Calculated properties

Q: What does revPBE give for a sheet of Mo2Te3Se (remark: doubtful)?
A: The work function is 4.22 eV.